a-WO$_{3}$ (4.1 OH/nm², model of W native oxide) vs. a-SiO$_{2}$ (4.1 OH/nm²), initial uptake of bis(ethylbenzene)molybdenum with no inhibitor, gas-phase precursor at a pressure of 10 Pa | transition-state theory on r2SCAN+rVV10 (no better than guessing on published processes) (remark: this method missed its lab check on sticking probabilities; first steps on ideal surfaces, not a film's selectivity; one patch of a glass that a learned potential made; the limits are for a further step that takes 1 s or no time; the slab has a lower form; this approach missed its lab check on selectivity; uptake on SiO2 is rough; uptake on oxidised W is rough) | lower limit of log10(uptake rate on oxidized W / uptake rate on SiO$_{2}$) at 150 °C 5.9 | lower limit of log10(uptake rate on oxidized W / uptake rate on SiO$_{2}$) at 250 °C 3.4 | lower limit of log10(uptake rate on oxidized W / uptake rate on SiO$_{2}$) at 350 °C 2.6 | upper limit of log10 of the uptake rate on oxidized W over that on SiO$_{2}$ at 150 °C 7.4 | upper limit of log10 of the uptake rate on oxidized W over that on SiO$_{2}$ at 250 °C 9.7 | upper limit of log10 of the uptake rate on oxidized W over that on SiO$_{2}$ at 350 °C 8.1